Simulation summary

r2SCAN meta-GGA predicts that NbFe2 (space group Fd-3m, cubic) has a calculated E_g of 0.00 eV.
r2SCAN meta-GGA gives W2MoAl (space group P4_2/mmc, tetragonal) a calculated fundamental gap including spin–orbit effects of 0.00 eV.